Computed values

[DFT-PBEsol] InNi5Te (P4/mmm), neutral Ni monovacancy (12-fold site), supercell size: 28 atoms: near-Fermi-level density of states (DOS, window half-width ≈ 0.4 eV) = 0.605 states/eV per atom
[MACE-MPA-0 (machine-learned potential)] Ni4Nb (Imma) (remark: without LO-TO splitting): highest-frequency Γ mode without LO–TO splitting = 290 cm-1
[HSEsol] Ga4Pd3Pt (R3), substitutional Co on the Pd site, sublattice concentration 1/12: near-Fermi-level density of states (DOS, window half-width ≈ 0.4 eV) = 0.275 states/eV per atom
[DFT-r2SCAN] NbAu2Zn3 (P4/mmm), (101) surface, 11.1 Å film: surface energy γ = 1.30 J/m²
[MS1] Zn3CdS3Te (P3m1), neutral Zn monovacancy (site 4 of 6), supercell size: 48 atoms (remark: doubtful: the moment doesn't fit the electron count, so bands are partly filled on this k-mesh): total magnetic moment per cell = 0.751 Bohr magnetons, max. atomic spin moment ms = 0.138 Bohr magnetons
[rVV10] Hf3S2SeTe3 (R3), 2D form, 2L (remark: doubtful): E_vac − EF = 4.78 eV
[r2SCAN+rVV10] GaCrAg2F8(010) slab (Cmmm), d_slab = 3.8 Å: max. atomic spin moment ms = 2.553 Bohr magnetons
[DFT (LDA)] Sc5RhAu4 (P4/mmm) (remark: doubtful: it includes the strain energy of another functional's geometry): formation enthalpy = -0.89 eV atom⁻¹
[DFT-PBEsol] BiLaO2Te (I4mm), neutral Bi on the La site, 25-atom cell, chemical potentials of the pure elements: E_form = 5.16 eV
[DFT-r2SCAN] AlCuNi(010) slab (Cmcm), d_slab = 11.7 Å: E_vac − EF = 4.74 eV
[DFT-HSE06] InPdBa(010) slab (C2/m), d_slab = 4.7 Å: computed VBM–CBM gap = 0.00 eV
[DFT (LDA)] La5Si2Te (Fmmm), neutral La monovacancy (site 2 of 3), 32-atom cell, chemical potentials of the pure elements (remark: doubtful: it includes the strain energy of another functional's geometry): E_form = 1.54 eV
[DFT-PBEsol] SnGeSe4 (P1): formation enthalpy = -0.24 eV atom⁻¹
[DFT-PBEsol] AlIn3N2P2 (P3m1), neutral Al on the P site (next to 4 In), supercell size: 32 atoms: near-Fermi-level density of states (DOS, window half-width ≈ 0.4 eV) = 0.068 states/eV per atom
[DFT-PBEsol] Zn2Pd9Pt (P4/mmm), neutral Pd monovacancy (site 3 of 4), supercell size: 48 atoms: near-Fermi-level density of states (DOS, window half-width ≈ 0.4 eV) = 1.101 states/eV per atom
[DFT-PBEsol] Ni2AuCu8, (001) film, about 11 Å thick (on the ordered crystal's own axes), with Ag for the outermost Cu: mean nearest-neighbour (NN) spacing = 2.467 angstrom, thickness t measured between outermost atomic centres = 10.99 angstrom, substituent–host nearest-neighbor distance in the film = 2.646 angstrom
[DFT-r2SCAN] GaAg2Mg6 (P-3m1), neutral Ag on the Mg site (next to 4 Ag, 3 Ga and 7 Mg), supercell size: 36 atoms: average outward displacement of the defect's nearest neighbors = -0.014 angstrom, maximum atomic displacement in the host lattice = 0.258 angstrom
[optPBE-vdW] B2 MnPd (Pm-3m), Cd substituting for Mn, 1 in 16: near-Fermi-level density of states (DOS, window half-width ≈ 0.4 eV) = 0.639 states/eV per atom, spin polarisation of the electronic states near the Fermi level = -4.52 %, total magnetic moment per cell = 4.28 Bohr magnetons, max. atomic spin moment ms = 3.787 Bohr magnetons
[DFT-HSE06] CuSO4, neutral Cu monovacancy in a sheet, supercell size: 24 atoms: conduction band minimum below the vacuum level = 7.02 eV
[DFT-HSE06] LiAgGa2S4 (I-42m), Sn substituting for Ga, 1 in 8 (remark: doubtful): total magnetic moment per cell = 0.500 Bohr magnetons, max. atomic spin moment ms = 0.123 Bohr magnetons
[PET-OMat-S (machine-learned potential)] Bi5NbLa3 (P6_3/mcm): cell volume per atom = 30.2 Å3/atom
[DFT-HSE06] CaRbCO3F(11-20) slab (P-6m2), d_slab = 7.7 Å: surface energy γ = 0.43 J/m²
[optB86b-vdW] Al6Zn2Sr (P4/mmm), substitutional La on the Sr site, sublattice concentration 1/4 (remark: doubtful): near-Fermi-level density of states (DOS, window half-width ≈ 0.4 eV) = 0.423 states/eV per atom
[rMS-RPBEl] Zn2NbTi (P4/mmm): near-Fermi-level density of states (DOS, window half-width ≈ 0.4 eV) = 0.677 states/eV per atom